Computed values

orthorhombic O5TaV (Pnma) by r2SCAN+U+rVV10 => formation enthalpy -2.7 eV/atom
trigonal S4SnTi (P-3m1) by r2SCAN+rVV10 => formation enthalpy -1.0 eV/atom
tetragonal O6SbScTi (P4_2nm) by HSE06 => formation enthalpy -2.7 eV/atom
tetragonal Ag3Sb3Te2 (P4/mmm) by r2SCAN => formation enthalpy 0.1 eV/atom